compound & symmetry & case & method & remark & result \\
\hline
NaLaAg$_{2}$Cl$_{6}$ & R3 & pressure: 6 GPa & G0W0+BSE & doubtful & ground-state direct-exciton binding energy 0.713 eV; lowest dipole-allowed exciton energy 4.550 eV; refractive index n at 589 nm with electron-hole interaction 1.863 \\
C$_{2}$H$_{4}$N$_{4}$ & P2$_{1}$/c & pressure: 0.5 GPa & HSE06+D3(BJ) & - & theoretical lowest direct bandgap 6.248 eV; directional harmonic mean hole mass ⟨1/m$_{h}$*⟩⁻¹ 5.491 m_0 \\
CaAgGa$_{6}$ & P4/mmm & pressure: 5 GPa & SevenNet-l3i5 (machine-learned potential) & - & cell volume per atom 19.0 Å3/atom \\
SrLu$_{2}$HfO$_{6}$ & R-3 & - & GGA-PBEsol & - & theoretical lowest direct bandgap 4.050 eV \\